{"compound": "rhombohedral As1 Mn2 O6 Sb1", "space_group": "R3m, No. 160", "system": "+1.5% biaxial strain in the (0001) plane", "method": "PET-OMat-S (machine-learned potential)", "cell volume per atom [Å³/atom]": 14.0}